Ga(C5H10NO2S)(H2O)4²⁺ (aq), octahedral, singlet, ligand bound by 1 amine N and 1 carboxyl O; ligand, in any protonation state: L-methioninate
functional: B3LYP-D4/C-PCM with no outer waters
bond length from Ga to the ligand's carboxyl O: 1.931 Å
bond length from Ga to the ligand's amine N: 2.042 Å
shortest bond length from Ga to water: 2.017 Å
longest bond length from Ga to water: 2.039 Å